Calculated properties

compound  symmetry  case  method  result
hcp Cd  P63/mmc  -  DFT-PBE  density of states within about 0.2 eV of the Fermi energy 0.337 states/eV per atom; direction-averaged Drude plasma frequency 8.153 eV; ωp (basal plane) 7.998 eV; free-carrier plasma energy in the c direction 8.455 eV; direction-averaged resistivity scaling figure of merit (ρ0λ) 10.31 10⁻¹⁶ Ω m²; product of resistivity and electron mean free path in the ab plane 10.33 10⁻¹⁶ Ω m²
MgCo6Si6  P6/mmm  lattice fixed to that of MgCo6Ge6  DFT (r2SCAN)  average distance from each atom to its closest neighbor 2.405 Å; mean first-shell distance ⟨R⟩ for the Si site 2.466 Å
Sr2Zr2Sb3Cl3  Amm2  -  DFT-PBE  mass per unit volume 4.365 g cm⁻³; average distance from each atom to its closest neighbor 2.845 Å; a 6.469 Å; lattice constant b 7.078 Å; c 13.78 Å; mean first-shell distance ⟨R⟩ for the Sb site 2.859 Å
W2MoCrN4  P-3m1  -  MACE-MPA-0 (machine-learned potential)  isotropic shear modulus μ (Hill approximation) 185.9 GPa; VRH-averaged elastic modulus E 484.3 GPa; stiffness matrix element C11 628.2 GPa; stiffness matrix element C12 304.4 GPa; stiffness matrix element C13 256.0 GPa; stiffness matrix element C33 800.4 GPa
Hf2ZrSe4Te2  C2/m  +4.5% equibiaxial strain in (100), other strain components zero  PBE+D3(BJ)  total energy per atom referenced to zero strain 24.64 meV atom⁻¹; average in-plane stress (tensile positive) 3.211 GPa
HfC  P63mc  -  GW (G0W0@PBE)  computed direct gap Eg,dir 1.152 eV
FeCo2Pt  C2/m  -  EAM (force field)  mean atomic volume 11.5 A^3/atom
La2SSe2  P-6m2  under biaxial strain of +1.2% in the (10-10) plane  PET-MAD-S 1.6+D3(BJ) (machine-learned potential)  mean atomic volume 34.6 A^3/atom